DFT results

When ordered BiSbTe$_{1.5}$Se$_{1.5}$ in R3m is calculated with r²SCAN+rVV10, the electron density of states mass is 0.21 m_e, the effective density of conduction states at 300 K is 2.4e+18 per cm³, the distance to the next conduction band is 0.42 eV, the hole mass is 0.37 m_e, the hole density of states mass is 0.39 m_e and the effective density of valence states at 300 K is 6e+18 per cm³.
When Tl2HfI6 in R-3 is calculated with r²SCAN+rVV10, the electron density of states mass is 4.4 m_e, the effective density of conduction states at 300 K is 2.3e+20 per cm³, the distance to the next conduction band is 0.00 eV, the hole mass is 1.1 m_e, the hole density of states mass is 3.9 m_e and the effective density of valence states at 300 K is 1.9e+20 per cm³.